Computed values

[RPBE//rev-vdW-DF2] NO* → N* + O* on the Si-terminated C49-TiSi2(021) surface (a < c < b) (remark: not checked against measurements; the surface itself rearranges): energy change of the surface reaction, each species adsorbed on its own = -3.30 eV
[RPBE//rev-vdW-DF2] surface reaction cyclo[C(CHC)CHCHCHCH](ads) → cyclo[C(CHC)CCHCHCH](ads) + H(ads) on Ru(0001) (remark: not checked against measurements): energy change of the surface reaction, each species adsorbed on its own = 0.64 eV
[rev-vdW-DF2//r²SCAN+rVV10] clean (100) surface of TiC, reaction H2 → H* + H*, 1.21 nm² cell (remark: not checked against measurements): energy of the adsorbed products relative to the separated reactants, with surface annealing = -0.80 eV
[r²SCAN+rVV10//rev-vdW-DF2] the reaction CH3O* → CH3* + O* on Al/Co-terminated CoAl(110) (remark: not checked against measurements; the slab's lower magnetic state isn't used): energy change of the surface reaction, each species adsorbed on its own = -0.73 eV
[rev-vdW-DF2] reaction Zn(Me-amd)(C2H5)* → Zn(Me-amd)* + C2H5* on Ir(111), Me-amd: N,N'-dimethylacetamidinate (remark: this method puts whole depositions too far uphill): energy change of the surface reaction, each species adsorbed on its own = -0.44 eV
[r²SCAN on r²SCAN+rVV10 geometries] porous organosilicate glass (SiCOH) with two methyl groups to three Si (modelled as Si27C18O45H54), reaction Si-O + NH3 → Si-NH2 + H-O of one molecule with one Si-O bond, at one 1.63 Å bond picked as typical, with the attacked Si bonded to 4 O, and the leaving O to 2 Si at an angle of 137° to the bond (remark: the same calculation in r2SCAN+rVV10 missed its lab check on reaction energies; the glass is a bond-switching model): reaction energy relative to the gas-phase molecule and the pristine glass (negative = exothermic) = 0.68 eV
[rev-vdW-DF2//r²SCAN+rVV10] amorphous HfO2 with 6.7 OH/nm², reaction O-[C4H12NSi]* + Hf(NMe2)4 → O-Hf(NMe2)3* + [C4H12NSi]NMe2 (Hf(NMe2)4 = tetrakis(dimethylamido)hafnium) at a full inhibitor layer of bis(dimethylamino)dimethylsilane (bound by SiMe2(NMe2)2 + H* → SiC4H12N* + C2H7N; 1.7 per nm²), less one molecule per cell,, 1.19 nm² cell (remark: not checked against measurements; one patch of a glass that a learned potential made; other bonds change too): reaction energy to the adsorbed products, relative to the separated reactants = -1.21 eV
[rev-vdW-DF2] transfer of one hydrogen atom from adsorbed Mo(NH3)Cl to the Mo/N-terminated β-Mo2N(001) surface to leave adsorbed Mo(NH2)Cl (remark: this method puts whole depositions too far uphill; the program warned about an electronic state): energy change of the surface reaction, each species adsorbed on its own = -1.02 eV
[rev-vdW-DF2//r²SCAN+rVV10] otherwise uncovered Si0.5Ge0.5(001)-2×1, commensurate with the silicon lattice at −2.0% strain, reaction Si2H5* → SiH(SiH3)* + H* (decomposition of an adsorbed fragment; the group's H moves to a surface Si atom that is three or more bonds from its site, and its Si atom bonds to a surface Si atom that is bonded to its site) at the two atoms of one dimer (Si-Si2H5 and Si-H), 2.36 nm² cell (remark: not checked against measurements; one random arrangement of the alloy): Δ_rE = 0.57 eV
[r²SCAN+rVV10//rev-vdW-DF2] CHCOH(ads) → CCOH(ads) + H(ads) on the Cu(111) surface (remark: not checked against measurements): energy change of the surface reaction, each species adsorbed on its own = 0.81 eV
[RPBE//rev-vdW-DF2] dissociation step *Ti(NH2)Cl2 → *TiCl2 + *NH2 on the (100) facet of TiN terminated by both N and Ti (remark: this method puts whole depositions too far uphill): energy change of the surface reaction, each species adsorbed on its own = 1.00 eV
[RPBE//rev-vdW-DF2] surface reaction NH3(ads) + F(ads) → NH2(ads) + HF(ads) on Mo(110) (remark: not checked against measurements): energy change of the surface reaction, each species adsorbed on its own = 0.81 eV
[rev-vdW-DF2//r²SCAN+rVV10] 2×1-reconstructed Si(100) with both atoms of each dimer terminated by one H apiece, reaction BCl3 → BCl2* + Cl* (opening one of the surface's Si-Si bonds), 1.18 nm² cell (remark: not checked against measurements): energy of the adsorbed products relative to the separated reactants, with surface annealing = -0.17 eV
[r²SCAN+rVV10//rev-vdW-DF2] elementary step W(CH3)3* + * → W(CH3)2* + CH3* on W(110) (remark: this method puts whole depositions too far uphill): energy change of the surface reaction, each species adsorbed on its own = -1.10 eV
[optB88-vdW//rev-vdW-DF2] elementary step Al(N(CH3)2)Cl2* → Cl* + Al(N(CH3)2)Cl* on the Al termination of Al3Ti(110) (remark: this method puts whole depositions too far uphill): energy change of the surface reaction, each species adsorbed on its own = 0.25 eV
[r²SCAN+rVV10//rev-vdW-DF2] formation of C2H2* and H* from adsorbed CH2CH on (010)-oriented ScSi with Sc/Si surface termination (Miller indices for c < a < b) (remark: not checked against measurements; the program warned about an electronic state): energy change of the surface reaction, each species adsorbed on its own = 0.13 eV
[r²SCAN+rVV10//rev-vdW-DF2] dissociation of adsorbed MoF5 into MoF4* and F* on Si-terminated Mo5Si3(110) (remark: this method puts whole depositions too far uphill): energy change of the surface reaction, each species adsorbed on its own = -0.06 eV
[RPBE//rev-vdW-DF2] the reaction Ni(CH3CH(CH2)NC(CH3)NCH(CH3)CH3)(iPr-amd)* → Ni(iPr-amd)* + CH3CH(CH2)NC(CH3)NCH(CH3)CH3* on Al/Ni-terminated NiAl(110), iPr-amd: N,N'-diisopropylacetamidinate (remark: this method puts whole depositions too far uphill): energy change of the surface reaction, each species adsorbed on its own = -1.05 eV
[RPBE//rev-vdW-DF2] BH2Cl(ads) → BHCl(ads) + H(ads) on the Rh(211) surface (remark: not checked against measurements): energy change of the surface reaction, each species adsorbed on its own = -0.30 eV
[r²SCAN+rVV10] OH-terminated a-MoO3 (4.1 OH/nm²) as a model for molybdenum native oxide, reaction BuSH → SBu* + H* (by S-H scission; BuSH = butanethiol), 1.46 nm² cell (remark: not checked against measurements; one patch of a glass that a learned potential made): reaction energy to the adsorbed products, relative to the separated reactants = -0.25 eV
[r²SCAN+rVV10//rev-vdW-DF2] reaction SiCl3CH3* → SiCl2CH3* + Cl* on Si-terminated ZrSi2(021) (axes c < a < b) (remark: not checked against measurements): energy change of the surface reaction, each species adsorbed on its own = -1.64 eV
[optB88-vdW//rev-vdW-DF2] reaction Co(acac)3* → Co(acac)2* + acac* on Co/Si-terminated CoSi(100), acac: acetylacetonate (remark: this method puts whole depositions too far uphill): energy change of the surface reaction, each species adsorbed on its own = -1.61 eV
[r²SCAN on r²SCAN+rVV10 geometries] amorphous SiO_x (x = 1.5) in a supercell of composition Si44O66, reaction Si-O + H2O → Si-OH + H-O of one molecule with one Si-O bond, at one 1.63 Å bond picked for a low product, with the attacked Si bonded to 4 O, and the leaving O to 2 Si at an angle of 153° to the bond (remark: the same calculation in r2SCAN+rVV10 missed its lab check on reaction energies; the glass is a bond-switching model): reaction energy relative to the gas-phase molecule and the pristine glass (negative = exothermic) = -0.25 eV
[HSE06-D3(BJ)//r²SCAN+rVV10] amorphous Al2O3 with 7.2 OH/nm², reaction OH* + PhPO3H2 → C6H6O3P* + H2O (PhPO3H2 = phenylphosphonic acid), 1.11 nm² cell (remark: not checked against measurements; one patch of a glass that a learned potential made; the slab has a lower form): reaction energy to the adsorbed products, relative to the separated reactants = -2.38 eV, energy of the separated products relative to the separated reactants = -1.39 eV, desorption energy of the gaseous by-product = 1.00 eV